DFT results

CoLa₂O₅ in Pnma, No. 62 was studied in r2SCAN+U, where its La 5d PDOS at E_F (states/eV/La atom) equals 0.017, its La 4f PDOS at E_F (states/eV/La atom) equals 0.015, its Co 3d PDOS at E_F (states/eV/Co atom) equals 0.31 and its O 2p PDOS at E_F (states/eV/O atom) equals 0.27.

NiAs-type SnCu in P6₃/mmc, No. 194 was studied in DFT-r2SCAN, where its Cu 3d PDOS at E_F (states/eV/Cu atom) equals 0.091, its Sn 5s PDOS at E_F (states/eV/Sn atom) equals 0.088 and its Sn 5p PDOS at E_F (states/eV/Sn atom) equals 0.37.

BiPt₄Sr₂As₃ in P4̄m2, No. 115 was studied in DFT-r2SCAN, where its Sr 4d PDOS at E_F (states/eV/Sr atom) equals 0.31, its Pt 5d PDOS at E_F (states/eV/Pt atom) equals 0.40, its Bi 6s PDOS at E_F (states/eV/Bi atom) equals 0.058, its Bi 6p PDOS at E_F (states/eV/Bi atom) equals 0.38, its As 4s PDOS at E_F (states/eV/As atom) equals 0.062 and its As 4p PDOS at E_F (states/eV/As atom) equals 0.46.

Within DFT-r2SCAN, Ag2AuSiS4 in I-42m is found to have an Ag 4d PDOS at E_F (states/eV/Ag atom) of 0.43, an Au 5d PDOS at E_F (states/eV/Au atom) of 0.98, a Si 3p PDOS at E_F (states/eV/Si atom) of 0.053 and a S 3p PDOS at E_F (states/eV/S atom) of 0.94.

Within DFT-r2SCAN, Al₃Ag₁₂Mg in P4/mmm, No. 123 is found to have an Ag 4d PDOS at E_F (states/eV/Ag atom) of 0.049 and an Al 3p PDOS at E_F (states/eV/Al atom) of 0.58.

Sn₃InIr₂Ba₂ in Cm, No. 8 was studied in DFT-r2SCAN, where its Ba 5d PDOS at E_F (states/eV/Ba atom) equals 0.43, its Ir 5d PDOS at E_F (states/eV/Ir atom) equals 0.56, its In 5s PDOS at E_F (states/eV/In atom) equals 0.059, its In 5p PDOS at E_F (states/eV/In atom) equals 0.42, its Sn 5s PDOS at E_F (states/eV/Sn atom) equals 0.045 and its Sn 5p PDOS at E_F (states/eV/Sn atom) equals 0.42.

CoSmSb₃ in Pbcm, No. 57 was studied in DFT-r2SCAN, where its Sm 5d PDOS at E_F (states/eV/Sm atom) equals 0.32, its Co 3d PDOS at E_F (states/eV/Co atom) equals 0.86, its Sb 5s PDOS at E_F (states/eV/Sb atom) equals 0.034 and its Sb 5p PDOS at E_F (states/eV/Sb atom) equals 0.26.

Within DFT-r2SCAN, Fe₃Mn₂ in C2/c, No. 15 is found to have a Mn 3d PDOS at E_F (states/eV/Mn atom) of 0.32 and a Fe 3d PDOS at E_F (states/eV/Fe atom) of 0.54.

Au₅Pt₃Ba₁₆ in Cm, No. 8 was studied in DFT-r2SCAN, where its Ba 5d PDOS at E_F (states/eV/Ba atom) equals 0.52, its Pt 5d PDOS at E_F (states/eV/Pt atom) equals 0.039 and its Au 5d PDOS at E_F (states/eV/Au atom) equals 0.016.

Ga₂Mn₂₁C₆ in C2, No. 5 was studied in DFT-r2SCAN, where its Mn 3d PDOS at E_F (states/eV/Mn atom) equals 0.59, its Ga 4s PDOS at E_F (states/eV/Ga atom) equals 0.030, its Ga 4p PDOS at E_F (states/eV/Ga atom) equals 0.29 and its C 2p PDOS at E_F (states/eV/C atom) equals 0.11.

Ag3Zn4Ga in P4/mmm was studied in DFT-r2SCAN, where its Ag 4d PDOS at E_F (states/eV/Ag atom) equals 0.043, its Zn 3d PDOS at E_F (states/eV/Zn atom) equals 0.007, its Ga 4s PDOS at E_F (states/eV/Ga atom) equals 0.14 and its Ga 4p PDOS at E_F (states/eV/Ga atom) equals 0.26.

Within DFT-r2SCAN, In₂CoLa₈ in C2/m, No. 12 is found to have a La 5d PDOS at E_F (states/eV/La atom) of 0.90, a La 4f PDOS at E_F (states/eV/La atom) of 0.11, a Co 3d PDOS at E_F (states/eV/Co atom) of 0.50, an In 5s PDOS at E_F (states/eV/In atom) of 0.016 and an In 5p PDOS at E_F (states/eV/In atom) of 0.25.

Within DFT-r2SCAN, CuPt₂Ba₂ in Immm, No. 71 is found to have a Ba 5d PDOS at E_F (states/eV/Ba atom) of 0.31, a Pt 5d PDOS at E_F (states/eV/Pt atom) of 0.15 and a Cu 3d PDOS at E_F (states/eV/Cu atom) of 0.075.

Within DFT-r2SCAN, SnNi₂Hf₂ in P4₂/mnm, No. 136 is found to have a Hf 5d PDOS at E_F (states/eV/Hf atom) of 0.57, a Ni 3d PDOS at E_F (states/eV/Ni atom) of 0.27, a Sn 5s PDOS at E_F (states/eV/Sn atom) of 0.015 and a Sn 5p PDOS at E_F (states/eV/Sn atom) of 0.17.

Cr4Rh5Ir4 in I4/m was studied in DFT-r2SCAN, where its Cr 3d PDOS at E_F (states/eV/Cr atom) equals 0.79, its Rh 4d PDOS at E_F (states/eV/Rh atom) equals 0.77 and its Ir 5d PDOS at E_F (states/eV/Ir atom) equals 0.81.

ZnIr₂Ge in P4/mmm, No. 123 was studied in DFT-r2SCAN, where its Ir 5d PDOS at E_F (states/eV/Ir atom) equals 0.48, its Zn 3d PDOS at E_F (states/eV/Zn atom) equals 0.005, its Ge 4s PDOS at E_F (states/eV/Ge atom) equals 0.099 and its Ge 4p PDOS at E_F (states/eV/Ge atom) equals 0.12.